{"formula": "Li2ZnSn", "sg": "F-43m, no. 216", "xc": "SevenNet-0 (machine-learned potential)", "G_H [GPa]": 5.92, "E_Hill [GPa]": 16.93, "elastic tensor component C11 [GPa]": 41.66, "elastic tensor component C12 [GPa]": 39.63, "elastic tensor component C44 [GPa]": 15.21, "ν_VRH": 0.430}
{"formula": "CoNi2", "sg": "Cmcm, no. 63", "xc": "MACE-MPA-0 (machine-learned potential)", "G_H [GPa]": 112.0, "E_Hill [GPa]": 287.4, "ν_VRH": 0.283, "polycrystalline longitudinal elastic wave velocity v_l [km s⁻¹]": 6.451, "S-wave velocity of the polycrystalline material [km s⁻¹]": 3.546, "Debye temperature Θ_D from the average sound velocity [K]": 529.8}
{"formula": "BaHgIn", "sg": "C2/m, no. 12", "xc": "PET-OMat-S (machine-learned potential)", "G_H [GPa]": 12.30, "E_Hill [GPa]": 32.28, "ν_VRH": 0.311, "polycrystalline longitudinal elastic wave velocity v_l [km s⁻¹]": 2.435, "S-wave velocity of the polycrystalline material [km s⁻¹]": 1.274, "Debye temperature Θ_D from the average sound velocity [K]": 132.2}
{"formula": "CS2", "sg": "P42/mnm", "xc": "rVV10", "G_H [GPa]": 1.79, "E_Hill [GPa]": 4.97, "elastic tensor component C11 [GPa]": 7.87, "elastic tensor component C12 [GPa]": 7.40, "elastic tensor component C13 [GPa]": 6.75}
{"formula": "Cu2Al2SeTe3", "sg": "C2", "xc": "SevenNet-0 (machine-learned potential)", "G_H [GPa]": 17.12, "E_Hill [GPa]": 46.40, "ν_VRH": 0.355, "polycrystalline longitudinal elastic wave velocity v_l [km s⁻¹]": 3.888, "S-wave velocity of the polycrystalline material [km s⁻¹]": 1.844, "Debye temperature Θ_D from the average sound velocity [K]": 207.2}
{"formula": "TiRhCoGa", "sg": "F-43m, no. 216", "xc": "SevenNet-0 (machine-learned potential)", "remark": "not the ground state", "G_H [GPa]": 17.96, "E_Hill [GPa]": 52.09, "elastic tensor component C11 [GPa]": 175.7, "elastic tensor component C12 [GPa]": 174.1, "elastic tensor component C44 [GPa]": 56.11, "ν_VRH": 0.450}
{"formula": "Al3As2Sb", "sg": "P31m, no. 157", "xc": "PET-OMat-S+D3(BJ) (machine-learned potential)", "G_H [GPa]": 34.90, "E_Hill [GPa]": 89.01, "elastic tensor component C11 [GPa]": 117.0, "elastic tensor component C12 [GPa]": 47.53, "elastic tensor component C13 [GPa]": 32.21, "elastic tensor component C33 [GPa]": 136.2}
{"formula": "C13H6F4O4S", "sg": "P2_12_12_1, no. 19", "xc": "rVV10", "G_H [GPa]": 5.89, "E_Hill [GPa]": 15.59, "ν_VRH": 0.323}